DFT results

A surface Ga atom (bonded to 3 O, and to F of the adsorbate; 1.6 Å below the adsorbate-free surface's top heavy atom) beside reacted F2 (split into F (on Ga and Zn) and F (on Zn)) on clean surface of InGaZnO4 in the amorphous phase (surface concentration Γ = 0.86 nm⁻²) was studied in r²SCAN+rVV10 (remark: one small patch, and a learned potential made the glass; other products may be lower), where its shortest Ga–O bond length equals 1.79 Å, its longest Ga–O bond equals 1.84 Å and its Ga(surface)-F(adsorbate) bond distance equals 1.87 Å.